Computed values

| Formula | Space group | Functional | Result |
|---|---|---|---|
| half-Heusler BiPdSc | - | r2SCAN meta-GGA | calculated electronic band gap 0.25 eV |
| Cl3NbS | P2/c, monoclinic | r2SCAN+D4 | net spin moment 0.00 μB/atom |